Calculated properties

At the DFT-r2SCAN level, monoclinic Ni4GaGe3 (space group #8) shows an elastic shear modulus of 70 GPa and a modulus of elasticity in tension of 182 GPa.

According to r²SCAN+rVV10, tetragonal CaEu2Ga (space group #123) has an enthalpy of formation of -0.30 eV atom⁻¹.

According to DFT-PBEsol, atokite (Pd3Sn) has a calculated E_g of 0.00 eV.

At the DFT-r2SCAN level, calcite-type titanium borate (remark: the magnetic order is undecided) shows a largest site-resolved magnetic moment of 0.74 μB, a net magnetization of 0.25 T and an energy by which FM order is favored over the best competing order of 0.0 meV per magnetic atom.

At the r²SCAN+rVV10 level, monoclinic Nb6C5 (space group C2/m) shows a B_0 of 254 GPa.

At the DFT-r2SCAN level, the (110) surface of Ag16GaAl15Se8S24 (space group P1) shows a surface formation energy of 0.56 J/m^2.

At the DFT-HSE06 level, triclinic BaGa2GeS6 (BGGS) (space group #1) shows a calculated direct gap E_g^dir of 3.92 eV and a bandgap calculated with spin–orbit coupling (SOC) of 3.84 eV. Experiment gives BaGa2GeS6 (trigonal, R3) a band gap of 3.26 eV.

At the DFT-r2SCAN level, cubic LiMgRhGa(331) surface (space group #216) shows a surface formation energy of 1.08 J/m^2.

At the DFT-r2SCAN level, the (301) surface of AuZn4 (space group I4/m) shows an electron work function of 4.40 eV.

According to r²SCAN+U, alpha-sodium trioxovanadate(V) has a B_0 of 37 GPa.

At the derived from r²SCAN, and from the RPA on the lowest face (on RPBE's orbitals, with r²SCAN's relaxation) level, Heusler Fe2TiSi shows a RPA-based ideal brittle fracture toughness K_G of 1.562 MPa √m.

At the r²SCAN+U+rVV10 level, monoclinic VReOF5·4H2O (space group #4) shows a magnetic moment of 0.00 μB per atom.